Q: What does r²SCAN give for Bi4Mg(P2O7)4 in P1?
A: The field gradient Vzz (Mg) is 2.79 ×10²¹ V/m², the field gradient's asymmetry (Mg) is 0.21, the quadrupole coupling size (Mg) is 13.4 MHz and the highest NQR line (Mg) is 3.99 MHz.

Q: What does r2SCAN + spin-orbit coupling give for Mn6Ni16As7 in Fm-3m?
A: The orbital moments (spins along a, Mn) is 0.007 μB.